Simulation summary

Sc2InGaN4 (space group R3m), neutral N vacancy (next to 6 Sc), 32-atom cell, from the pure elements by PBEsol => formation energy 4.24 eV
Mg2ScPd3 (space group P4/mmm), neutral Pd vacancy defect (next to 4 Mg, 6 Pd and 4 Sc), 24-atom cell, from the pure elements by LDA (remark: doubtful: it includes the strain energy of another functional's geometry) => formation energy 2.12 eV
Zr2Pd3Te10 (space group P-1), neutral Te vacancy (site 1 of 5), 30-atom cell, from the pure elements by HSE06+D3(BJ) (remark: doubtful: it includes the strain energy of another functional's geometry) => formation energy 1.59 eV
In5Sn2Bi4 (space group P2/m), neutral Sn vacancy, 33-atom cell, from the pure elements by PET-OMAD-S (machine-learned potential) => formation energy 0.41 eV
Ti2Al5 (space group I4/mmm), neutral Al antisite on the Ti site, 35-atom cell, Ti-rich by OFR2 (remark: doubtful: it includes the strain energy of another functional's geometry) => formation energy -0.25 eV
TiFe6Sn6 (space group P6/mmm), neutral Sn vacancy defect (site 1 of 3), 39-atom cell, from the pure elements by MACE-MPA-0 (machine-learned potential) (remark: not the ground state) => formation energy 1.63 eV
Na2ThF6 (space group P-31m), neutral F vacancy defect, 27-atom cell, from the pure elements by r2SCAN => formation energy 6.74 eV
CdHg3Se3Te (space group R3m), neutral Te antisite on the Cd site, 32-atom cell, from the pure elements by AM05 (remark: doubtful: it includes the strain energy of another functional's geometry) => formation energy 2.27 eV
In5AlN2As4 (space group P3m1), neutral N vacancy defect (4-fold site), 36-atom cell, from the pure elements by r2SCAN+rVV10 (remark: doubtful: it includes the strain energy of another functional's geometry) => formation energy -0.05 eV
BaTiH4 (space group R-3m), neutral Ba vacancy defect, 42-atom cell, from the pure elements by PBEsol => formation energy -1.03 eV
CsRbTl2I4 (space group P2/m), neutral Rb vacancy, 32-atom cell, from the pure elements by PBEsol => formation energy 3.68 eV
Ta4Co7Ag (space group R-3m), neutral Ta vacancy defect (next to 3 Ag, 9 Co and 4 Ta), 36-atom cell, from the pure elements by PBEsol => formation energy 1.77 eV
HfTi2N3 (space group P4/nmm), neutral Ti-on-Hf antisite, 48-atom cell, from the pure elements by r2SCAN+SOC (remark: doubtful: it includes the strain energy of another functional's geometry) => formation energy -0.24 eV
Ti7CN6 (space group C2/m), neutral N vacancy (site 2 of 3), 42-atom cell, from the pure elements by r2SCAN => formation energy 2.98 eV
CaSnBr4 (space group C2/m), neutral O at an interstitial site, 36-atom cell, from the pure elements by r2SCAN (remark: doubtful: it includes the strain energy of another functional's geometry) => formation energy 0.28 eV
Ba3SbO6 (space group R-3), neutral interstitial O, 30-atom cell, from the pure elements by MACE-MPA-0 (machine-learned potential) => formation energy 0.01 eV
TiIrO4 (space group Pmn21), neutral Ir-on-Ti antisite, 48-atom cell, from the pure elements by PET-MAD-S 1.6 (machine-learned potential) => formation energy 7.22 eV
NiTeO4 (space group P-1), neutral Te-on-Ni antisite, 36-atom cell, from the pure elements by PBEsol (remark: doubtful: it relaxed to a cell whose proportions differ from the given one's by over 8%) => formation energy 1.81 eV
LaRh6Si3Sb (space group P-6m2), neutral Rh vacancy defect (4-fold site), 33-atom cell, from the pure elements by PET-OMat-S (machine-learned potential) => formation energy 1.08 eV
BaLaAuTe3 (space group P2_1/m), neutral Te vacancy defect (next to 3 Au, 2 Ba and 1 La), 24-atom cell, from the pure elements by r2SCAN (remark: doubtful: it includes the strain energy of another functional's geometry) => formation energy 1.66 eV
CaCu6Al6 (space group C2/m), neutral Al antisite on the Cu site (site 1 of 2), 26-atom cell, from the pure elements by r2SCAN+D3(BJ)-ATM => formation energy 0.00 eV
Cd2Hg2SeTe3 (space group Pmm2), neutral Te vacancy defect (site 1 of 2), 32-atom cell, from the pure elements by r2SCAN+D3(BJ) => formation energy 1.89 eV
LiSr2Fe2N3 (space group C2/c), neutral Fe antisite on the Sr site, 32-atom cell, from the pure elements by PET-OMat-S (machine-learned potential) => formation energy 3.61 eV
YSc5S6 (space group C2/m), neutral Sc vacancy defect (site 1 of 3), 36-atom cell, from the pure elements by PET-OMAD-S (machine-learned potential) => formation energy 1.68 eV